Calculated properties

Calculations on triclinic Ag2BiGaSe4 in P1 (Cm-ordered) with PET-MAD-S 1.6 (machine-learned potential) yield an energy relative to the C2/m order of 12.34 meV/atom.

With SevenNet-0 (machine-learned potential), we obtain for monoclinic VCrB2 in Pm an energy relative to the C2/m order of -0.384 meV/atom.

With SOGGA11-X, we obtain for triclinic ZrICl in P1 (P1-ordered) (remark: doubtful: it includes the strain energy of another functional's geometry) an energy relative to the C2/m order of 43.14 meV/atom.

With HSE, we obtain for triclinic Sc2IrNi2Pt in P-1 (remark: doubtful: it includes the strain energy of another functional's geometry) an energy relative to the C2/m order of 0.692 meV/atom.

With HISS, we obtain for triclinic Hf4CN2 in P1 (P1 site ordering, fraction of unlike pairs = 25%) (remark: doubtful: it includes the strain energy of another functional's geometry) an energy relative to the C2/m order of -25.80 meV/atom.

With PET-MAD-S 1.6 (machine-learned potential), we obtain for triclinic V2MoSe6 in P1 (Cm-ordered) (remark: doubtful: it includes the strain energy of another functional's geometry) an energy relative to the C2/m order of 13.63 meV/atom.

With r²SCAN, we obtain for triclinic Ba2OHI in P-1 (P-1 site ordering, fraction of unlike pairs = 43%) an energy relative to the C2/m order of -5.174 meV/atom.

Calculations on triclinic WSeTe in P1 with LDA (remark: doubtful: it includes the strain energy of another functional's geometry) yield an energy relative to the C2/m order of 43.01 meV/atom.

With HSE, we obtain for triclinic Pb2Cd2SnSe5 in P1 (remark: doubtful: it includes the strain energy of another functional's geometry) an energy relative to the C2/m order of -6.837 meV/atom.

Calculations on PtNb2S6 in P-1 (Cm order) with BEEF-vdW (remark: doubtful: it includes the strain energy of another functional's geometry) yield an energy relative to the C2/m order of -0.008 meV/atom.

With HSE, we obtain for triclinic Y2Ag2MgGa2 in P-1 (P-1-ordered) (remark: doubtful: it includes the strain energy of another functional's geometry) an energy relative to the C2/m order of 33.56 meV/atom.

Calculations on triclinic Li2SnI4 in P-1 (P-1-ordered) with HSE12 (remark: doubtful: it includes the strain energy of another functional's geometry) yield an energy relative to the C2/m order of -1.309 meV/atom.